Computed values

DFT (r2SCAN) predicts that Be-doped InAs (F-43m, 6.25% of In sites substituted, 1.1×10²¹ cm⁻³) (neutral dopant in a periodic supercell, lattice parameters fixed at undoped r2SCAN+rVV10 values, -43m site symmetry) (remark: not checked against measurements) has an average Be nearest-neighbor distance of 2.338 Å, a magnitude of the Be off-centring from the lattice site of 0.00 Å and a mean nearest-neighbour distance at the substitution site in the pristine host of 2.634 Å.
HISS gives the N_O defect in a-In-Ga-Zn-O with a cation ratio of In:Ga:Zn = 1:4:1 (mean value over the sites) (remark: a learned potential made the glass; not checked against measurements, and a related check on crystals missed) a transition level (+1/-1) below E$_{c}$ of 1.48 eV and a transition level (+1/-1) above E$_{v}$ of 2.44 eV.